Simulation summary

r²SCAN predicts that Fe5Si [Cmmm] has an ε″ (interband, 0.5 eV) of 73, an ε″ (interband, 0.75 eV) of 42, an ε″ (interband, 1 eV) of 30, an ε″ (interband, 1.25 eV) of 27, an ε″ (interband, 1.5 eV) of 24 and an ε″ (interband, 2 eV) of 19.
r²SCAN predicts that Zn₄Ir₂Ni [I4/mmm] has an ε″ (interband, 3 eV) of 9.3 and an ε″ (interband, 5 eV) of 7.9.
r2SCAN+rVV10 gives ordered SnTe₀.₅Se₁.₅ [Pmn2₁] an ε″ (interband, 3 eV) of 6.9 and an ε″ (interband, 5 eV) of 14.
r²SCAN predicts that GaZn₂Ag₈ [C2/m] has an ε″ (interband, 0.5 eV) of 100, an ε″ (interband, 0.75 eV) of 53, an ε″ (interband, 1 eV) of 28, an ε″ (interband, 1.25 eV) of 14, an ε″ (interband, 1.5 eV) of 8.3 and an ε″ (interband, 2 eV) of 6.0.
r²SCAN gives Pt₃Ca₂Si [P6₃/mmc] an ε″ (interband, 3 eV) of 11 and an ε″ (interband, 5 eV) of 6.2.
r²SCAN predicts that RuMg₂La [Cmcm] has an ε″ (interband, 3 eV) of 10 and an ε″ (interband, 5 eV) of 4.8.
r²SCAN predicts that YCu2Al4 [Pnma] has an ε″ (interband, 3 eV) of 24 and an ε″ (interband, 5 eV) of 6.1.
r²SCAN predicts that Al₄Ga₃Ag₂ [C2/m] has an ε″ (interband, 3 eV) of 11 and an ε″ (interband, 5 eV) of 2.2.
r²SCAN gives Sn₄PtRh₃ [Pm] an ε″ (interband, 0.5 eV) of 15, an ε″ (interband, 0.75 eV) of 16, an ε″ (interband, 1 eV) of 33, an ε″ (interband, 1.25 eV) of 31, an ε″ (interband, 1.5 eV) of 20 and an ε″ (interband, 2 eV) of 18.
r²SCAN predicts that In₄AgPdSr₂ [Amm2] has an ε″ (interband, 0.5 eV) of 47, an ε″ (interband, 0.75 eV) of 40, an ε″ (interband, 1 eV) of 33, an ε″ (interband, 1.25 eV) of 27, an ε″ (interband, 1.5 eV) of 20 and an ε″ (interband, 2 eV) of 18.
r²SCAN gives PdCo [P4/mmm] an ε″ (interband, 3 eV) of 12 and an ε″ (interband, 5 eV) of 5.5.
r²SCAN gives Pt₄Rh [I4/m] an ε″ (interband, 3 eV) of 12 and an ε″ (interband, 5 eV) of 4.4.